The Au–B complex (Au_Si–B_Si) in Si-I (charge +1, spin 1/2, about C3v symmetry, nucleus: Si with 3 Si at 2.35 to 2.37 Å and 1 Au at 2.51 Å, 4.09 Å from the atom with the most spin, mean of 3 alike) was studied in PBEsol on HSE06 geometries (remark: sensitive to the k-mesh; rough, as it's sensitive to the k-mesh; the isotropic part lacks core polarization), where its isotropic ²⁹Si hyperfine coupling a equals -14.2 MHz and its axial ²⁹Si hyperfine coupling b (A∥ = a + 2b) equals -3.40 MHz.

Within r2SCAN on HSE06 geometries, the C–vacancy complex (C_Si–V_Si) in β-Si₃N₄ (charge 0, spin 1, about C1 symmetry, nucleus: Si with 4 N at 1.70 to 1.84 Å, 3.02 Å from the atom with the most spin) (remark: the ground state is unsure; the isotropic part lacks core polarization) is found to have an isotropic ²⁹Si hyperfine coupling a of 6.82 MHz and an axial ²⁹Si hyperfine coupling b (A∥ = a + 2b) of -0.63 MHz.

A Fe dopant on a Si site (Fe_Si) in sinoite (Si₂N₂O) (charge +1, spin 3/2, about C1 symmetry, nucleus: Si with 1 O at 1.61 Å and 3 N at 1.71 to 1.76 Å, 3.14 Å from the atom with the most spin) was studied in r2SCAN on HSE06 geometries (remark: the ground state is unsure; the isotropic part lacks core polarization), where its isotropic ²⁹Si hyperfine coupling a equals -7.22 MHz and its axial ²⁹Si hyperfine coupling b (A∥ = a + 2b) equals -0.80 MHz.

Within PBEsol on HSE06 geometries, the P–O complex (P_Si–Oᵢ) in alpha-quartz SiO₂ (charge 0, spin 1/2, about C2 symmetry, nucleus: Si with 4 O at 1.61 Å, 3.39 Å from the atom with the most spin) (remark: the isotropic part lacks core polarization) is found to have an isotropic ²⁹Si hyperfine coupling a of 0.02 MHz and an axial ²⁹Si hyperfine coupling b (A∥ = a + 2b) of -0.30 MHz.

The B–N complex (B_C–N_C) in 4H-SiC in #186 (4H polytype, charge +1, spin 1/2, on the hexagonal site of C and the quasi-cubic site of C, about C1 symmetry, nucleus: Si with 3 C at 1.89 to 1.90 Å and 1 B at 1.92 Å, 1.92 Å from the atom with the most spin) was studied in DFT-HSE06 (remark: the isotropic part lacks core polarization), where its isotropic ²⁹Si hyperfine coupling a equals 20.4 MHz and its axial ²⁹Si hyperfine coupling b (A∥ = a + 2b) equals 0.20 MHz.

Within PBEsol on HSE06 geometries, interstitial Si in zinc-blende SiGe in F-43m (an ordered alloy, charge +1, spin 1/2, about C1 symmetry, nucleus: Si with 1 Si at 2.34 Å and 3 Ge at 2.40 to 2.41 Å, 3.39 Å from the atom with the most spin) (remark: this charge is never the stable one; sensitive to the k-mesh; the isotropic part lacks core polarization) is found to have an isotropic ²⁹Si hyperfine coupling a of -19.1 MHz and an axial ²⁹Si hyperfine coupling b (A∥ = a + 2b) of -0.96 MHz.